First-principles data

* the reaction cyclo[CH(O)CHCHCHCH]* → (Cp)* + O* on Ir(211): harmonic transition-state theory on rev-vdW-DF2 (remark: this method missed its lab check on barriers) 200 °C forward rate constant, log10(k/s⁻¹) 1.0, 300 °C forward rate constant, log10(k/s⁻¹) 3.1, 400 °C forward rate constant, log10(k/s⁻¹) 4.6, log10(k_rev/s⁻¹) at 300 °C, per site at unit coverages -5.5
* splitting of chemisorbed SiCl₃F into adsorbed SiCl₃ and a fluorine adatom on Si-terminated C54-type TiSi₂(111): harmonic transition-state theory on optB88-vdW//rev-vdW-DF2 (remark: the same calculation in rev-vdW-DF2 missed its lab check on barriers; DFT didn't follow the whole path) 200 °C forward rate constant, log10(k/s⁻¹) 3.9, 300 °C forward rate constant, log10(k/s⁻¹) 5.3, 400 °C forward rate constant, log10(k/s⁻¹) 6.3, log10(k_rev/s⁻¹) at 300 °C, per site at unit coverages 2.3, log10 of the reactive sticking coefficient at 300 °C -7.0
* Mo(CH₂CHCH₂)(CO)* → Mo(CO)* + CH₂CHCH₂* on Mo(111): harmonic transition-state theory on r2SCAN+rVV10//rev-vdW-DF2 (remark: the same calculation in rev-vdW-DF2 missed its lab check on barriers; the saddle has no imaginary mode on a rigid slab; DFT didn't follow the whole path) 200 °C forward rate constant, log10(k/s⁻¹) 6.7, 300 °C forward rate constant, log10(k/s⁻¹) 7.8, 400 °C forward rate constant, log10(k/s⁻¹) 8.6, log10(k_rev/s⁻¹) at 300 °C, per site at unit coverages 10.3
* CH₂C(O)CHC(CH₂)O* → CH₂C(CH)O* + CH₂CO* on Ru(101̄5): harmonic transition-state theory on rev-vdW-DF2 (remark: this method missed its lab check on barriers) 200 °C forward rate constant, log10(k/s⁻¹) 2.5, 300 °C forward rate constant, log10(k/s⁻¹) 4.4, 400 °C forward rate constant, log10(k/s⁻¹) 5.8, log10(k_rev/s⁻¹) at 300 °C, per site at unit coverages 5.5
* the reaction ZnCl2* → ZnCl* + Cl* on Rh(111) precovered with 11.9 Zn per nm², 1.01 nm² cell: harmonic transition-state theory on RPBE//rev-vdW-DF2 (remark: the surface itself rearranges; an adsorbed state may be short-lived) 200 °C forward rate constant, log10(k/s⁻¹) 12.2, 300 °C forward rate constant, log10(k/s⁻¹) 12.2, 400 °C forward rate constant, log10(k/s⁻¹) 12.3
* Hf(NH₂)I* + H* -> Hf(NH₂)* + HI* on Hf/N-terminated HfN (100): harmonic transition-state theory on rev-vdW-DF2 (remark: this method missed its lab check on barriers; the program warned about an electronic state; close to its periodic image, so may depend on the cell's size; freeing the products takes more than this barrier; probably too high; only an estimate, as no saddle converged; a reactant or product has no intact minimum) log10 k_fwd (s⁻¹ per site, unit coverages) at 200 °C -14.5, log10 k_fwd (s⁻¹ per site, unit coverages) at 300 °C -9.5, log10 k_fwd (s⁻¹ per site, unit coverages) at 400 °C -6.0
* reaction Mo(CH3NCH2)* → Mo* + CH3NCH2* on Mo/N-terminated β-Mo2N(001): harmonic transition-state theory on RPBE//rev-vdW-DF2 (remark: the barrier may be too low, as DFT didn't follow the whole path) 200 °C forward rate constant, log10(k/s⁻¹) 6.7, 300 °C forward rate constant, log10(k/s⁻¹) 7.9, 400 °C forward rate constant, log10(k/s⁻¹) 8.8, log10(k_rev/s⁻¹) at 300 °C, per site at unit coverages 8.5
* reaction between adsorbed Pt(CH₃) and adsorbed H giving adsorbed Pt and adsorbed CH₄ on Si-terminated PtSi(011) (indexed with b < a < c): harmonic transition-state theory on rev-vdW-DF2 (remark: this method missed its lab check on barriers; the saddle is only one stage's, and another may be higher; DFT didn't follow the whole path) log10 k_fwd (s⁻¹ per site, unit coverages) at 200 °C 4.6, log10 k_fwd (s⁻¹ per site, unit coverages) at 300 °C 6.2, log10 k_fwd (s⁻¹ per site, unit coverages) at 400 °C 7.3, log10(k_rev/s⁻¹) at 300 °C, per site at unit coverages 9.7